Computed values

formula & symmetry & functional & remark & ratio of bulk modulus to shear modulus & longitudinal wave velocity [km s⁻¹] & transverse speed of sound [km s⁻¹] & Debye sound velocity v_D [km s⁻¹] & θ_D [K] & lower limit of lattice thermal conductivity [W/mK] \\
\hline
Ca3Au4Si2 & C2/m, no. 12 & r2SCAN meta-GGA & metallic, and in good metals electrons carry most of the heat & 2.30 & 3.66 & 1.92 & 2.15 & 227 & 0.53 \\
FeNi6Pd & P4/mmm, no. 123 & r2SCAN meta-GGA & metallic, and in good metals electrons carry most of the heat & 2.20 & 5.95 & 3.16 & 3.53 & 469 & 1.4 \\
SrRu(PO4)2 & C2/m, no. 12 & r2SCAN meta-GGA & - & 1.69 & 5.86 & 3.37 & 3.75 & 476 & 1.3 \\
AuZrF6 & P-1, no. 2 & r2SCAN+rVV10 & - & 2.77 & 2.96 & 1.46 & 1.64 & 199 & 0.54 \\
ordered Ba0.75Sr0.25C2O4 & P1, no. 1 & r2SCAN meta-GGA & - & 3.13 & 4.27 & 2.02 & 2.28 & 277 & 0.77 \\
Y4PtPTe2 & P2/m, no. 10 & r2SCAN+rVV10 & metallic, and in good metals electrons carry most of the heat & 1.95 & 4.30 & 2.38 & 2.65 & 265 & 0.57 \\
Sr2Ca(AsO4)2 & R-3m, no. 166 & r2SCAN meta-GGA & - & 2.21 & 5.77 & 3.06 & 3.42 & 428 & 1.2 \\
Ti6VTe2 & P-62m, no. 189 & r2SCAN meta-GGA & metallic, and in good metals electrons carry most of the heat & 2.35 & 5.42 & 2.82 & 3.16 & 359 & 0.90 \\
V2RuGa & Immm, no. 71 & r2SCAN meta-GGA & metallic, and in good metals electrons carry most of the heat & 1.98 & 5.87 & 3.22 & 3.59 & 449 & 1.2 \\
BaRh3As2 & C2/m, no. 12 & r2SCAN meta-GGA & metallic, and in good metals electrons carry most of the heat & 2.32 & 4.13 & 2.16 & 2.42 & 266 & 0.64 \\
Sr2Co3O8 & P-1, no. 2 & r2SCAN+U & - & 2.72 & 6.26 & 3.11 & 3.49 & 454 & 1.3 \\
Ba6RhPt2 & Pnnm & r2SCAN meta-GGA & metallic, and in good metals electrons carry most of the heat & 2.24 & 2.41 & 1.28 & 1.43 & 121 & 0.22 \\